{"compound": "monoclinic Ba2BiSbO6", "method": "r2SCAN meta-GGA", "gap slope with pressure [meV/GPa]": 18.1, "calculated gap slope with log volume [eV]": -2.40, "calculated least direct gap slope with log volume [eV]": -3.78, "hydrostatic bulk modulus [GPa]": 132}
{"compound": "La5Ir2Sn", "space_group": "I4/mcm", "method": "r2SCAN meta-GGA", "plasma frequency [eV]": 2.26, "rms Fermi velocity [×10⁵ m/s]": 2.50, "resistivity times mean free path [×10⁻¹⁶ Ω m²]": 26.9, "lowest plasma frequency [eV]": 1.51, "highest plasma frequency [eV]": 2.55, "resistivity times mean free path along best axis [×10⁻¹⁶ Ω m²]": 21.8}
{"compound": "RbCuZrSe2S", "space_group": "Cmcm", "method": "r2SCAN meta-GGA", "mean Bader charge (Rb) [e]": 0.82, "mean Bader charge (Cu) [e]": 0.40, "mean Bader charge (Zr) [e]": 2.08, "mean Bader charge (Se) [e]": -1.08, "mean Bader charge (S) [e]": -1.15}
{"compound": "HoCoSi2", "space_group": "Cmcm", "method": "r2SCAN meta-GGA", "wavelength (dip in reflectance) [nm]": 570, "reflectance (dip in reflectance) [%]": 38}
{"compound": "K7SrY2B15O30", "space_group": "R32", "method": "r2SCAN meta-GGA", "mean Bader charge (K) [e]": 0.89, "mean Bader charge (Sr) [e]": 1.68, "mean Bader charge (Y) [e]": 2.33, "mean Bader charge (B) [e]": 2.41, "mean Bader charge (O) [e]": -1.63}
{"compound": "LaPd2Bi", "space_group": "P63/mmc", "method": "r2SCAN meta-GGA", "reflectance (450 nm) [%]": 41, "reflectance (550 nm) [%]": 35, "reflectance (633 nm) [%]": 28, "reflectance (650 nm) [%]": 31}
{"compound": "Ba4PdI4", "space_group": "C2/m", "method": "r2SCAN+rVV10", "elastic constant (C44) [GPa]": 7.7, "elastic constant (C55) [GPa]": 5.5, "elastic constant (C66) [GPa]": 3.9, "elastic constant (C15) [GPa]": -0.9, "elastic constant (C25) [GPa]": -2.6, "elastic constant (C35) [GPa]": 10.4}
{"compound": "Cs2OsO4", "space_group": "Cmcm", "method": "r2SCAN+rVV10", "mean electron effective mass [electron masses]": 11.00}
{"compound": "HfTi5Ru6", "space_group": "Immm", "method": "r2SCAN meta-GGA", "states at the Fermi level [per eV per atom]": 0.19}
{"compound": "α-FeP4", "measured": "band gap = 0.32 eV (monoclinic, 300 K, thermal gap, twice the resistivity activation energy, resistivity vs temperature)", "method": "GW (G0W0@r2SCAN)", "calculated band gap [eV]": 1.28}
{"compound": "Zr2P3S", "space_group": "P4mm", "method": "r2SCAN meta-GGA", "interband ε2 (0.5 eV)": 8.6, "interband ε2 (0.75 eV)": 7.8, "interband ε2 (1 eV)": 11, "interband ε2 (1.25 eV)": 13, "interband ε2 (1.5 eV)": 15, "interband ε2 (2 eV)": 23}
{"compound": "K2LiBS3", "space_group": "C2", "method": "r2SCAN meta-GGA", "volume [Å³ per atom]": 23.8}
{"compound": "KCaPuBr6", "space_group": "P-31c", "method": "r2SCAN+rVV10", "nearest neighbours (Ca–Br) [Å]": 2.88, "nearest neighbours (Pu–Br) [Å]": 2.88, "nearest neighbours (K–Br) [Å]": 3.24}
{"compound": "Pd2OF2", "space_group": "I41/amd", "method": "r2SCAN meta-GGA", "electron density of states mass [m_e]": 7.6, "effective density of conduction states at 300 K [per cm³]": 5.3e+20, "distance to the next conduction band [eV]": 0.81, "hole mass [m_e]": 6.0, "hole density of states mass [m_e]": 13, "effective density of valence states at 300 K [per cm³]": 1.1e+21}
{"compound": "Sc5Ni4Si6", "space_group": "Immm", "method": "r2SCAN meta-GGA", "unscreened plasma energy of free electrons [eV]": 2.05, "least unscreened plasma energy over polarisations [eV]": 1.29, "lowest plasmon [eV]": 17.42, "sunlight absorbed by an opaque piece [%]": 49, "daylight through a 10 nm film [%]": 23, "width of hyperbolic range [eV]": 0.00}
{"compound": "LiBaLuS3", "space_group": "Cmcm", "method": "r2SCAN shifted to the HSE06 gap", "onset of direct absorption at 1 per μm [eV]": 3.29, "calculated onset above band gap [eV]": 0.59, "onset of direct absorption at 10 per μm [eV]": 4.45, "direct absorption at 589 nm [per μm]": 0.00, "efficiency of an ideal solar cell 0.5 μm thick by direct absorption [%]": 2.0}